Simulation summary

compound & case & theory & remark & result \\
\hline
free-standing (100) slab of antipolar orthorhombic (Pbca) HfO₂ with 6 cation layers & atomic oxygen chemisorbed as peroxide, 2 per side in each 26 Å² surface cell, axes of the 10.0 × 5.2 × 5.0 Å cell & r2SCAN+rVV10 & not checked against measurements & average bond distance in metal layer 1 counting from the face with the higher vacuum energy 2.100 angstrom; average bond distance in metal layer 2 counting from the face with the higher vacuum energy 2.130 angstrom; average bond distance in metal layer 3 counting from the face with the higher vacuum energy 2.132 angstrom; average bond distance in metal layer 4 counting from the face with the higher vacuum energy 2.127 angstrom; average bond distance in metal layer 5 counting from the face with the higher vacuum energy 2.120 angstrom; average bond distance in metal layer 6 counting from the face with the higher vacuum energy 2.224 angstrom \\
interstitial In atom in borosilicate glass with a B:Si ratio of 4:15 & +1 charge state, average over supercells & HSE06 on r2SCAN geometries & not checked against measurements; the glass is a bond-switching model & activation barrier for moving 10 Å from the ground-state site 0.81 eV \\
thermal rhodium ALD on Rh(211) with CpRh(η4-butadiene) pulsed first and H₂O second & doses: 10 Pa for 2 s then 100 Pa for 10 s, with 5 s purges & a mean-field microkinetic model on r2SCAN+rVV10//rev-vdW-DF2 (worse than guessing on published processes) & this model missed its lab check; every site acts as a step edge in the model; the precursor already loosens a ligand as it lands; the model has no sink for the precursor's carbon, so any that stays limits growth; no sign that the precursor is stable; the slab's lower magnetic state isn't used & maximum deposition temperature within the ALD window, scanned from 50 to 400 °C 400 °C \\
the gas-phase silylation NbF5 + Si2H6 → Nb(SiH3)F4 + SiH3F & - & ωB97X-D3(BJ) & - & Nb-Si distance (new bond, first product) 2.61 angstrom; Mayer's bond order for the new niobium-silicon bond in the first-listed product 0.98; Hirshfeld charge q(Nb) in the first product 0.95 e; Si-F bond length in the second product (bond formed by the reaction) 1.61 angstrom; Si–F Mayer bond order in the second product (new bond) 1.06; Hirshfeld charge on Si in the second product 0.43 e \\
rutile SnO₂ & substitutional copper impurity at the tin site & r2SCAN with HSE06 band edges & such peaks were too low in GaN; this method missed its lab check on levels & vertical emission energy for radiative electron capture by the 0 state 1.23 eV \\
bare (10-10) face of ruthenium & (dimethylamino)trimethylsilane adsorbed, supercell area of 0.92 nm² & rev-vdW-DF2//r2SCAN+rVV10 & this method missed its lab check on desorption; its electronic state is in doubt; r2SCAN+rVV10's magnetism here may be an artefact & molecular ΔE_ads (negative for binding) -1.58 eV \\
a-InGaZnO₄ (low density, 4.75 g/cc) & O atom (neighbours Ga at 1.81 Å (which has 4 O), Zn at 1.99 Å (4 O), In at 2.04 Å (3 O); 2.85 Å from the defect) at an O vacancy holding one H (charge 0; as H on metal; the missing O was bonded to 2 In and 1 Ga; nearest metals Ga at 1.7 Å, In at 1.9 Å, Ga at 3.3 Å, In at 3.4 Å and Zn at 3.7 Å) & HSE06 on r2SCAN geometries & a learned potential made the glass; this form is never the stable one in HSE06 & s-orbital spin population in the atom's PAW sphere 0.008 electrons; atomic p spin population (PAW sphere) 0.072 electrons \\
wurtzite GaN containing 8.33 at.% indium relative to total cations & (0001) film, 0% biaxial strain, one Ga₄₄In₄N₄₈ SQS, single-domain & r2SCAN & the same calculation in r2SCAN+rVV10 missed its lab check & piezoelectric charge constant d33,f of a clamped film, perpendicular to the film plane 2.06 pm/V \\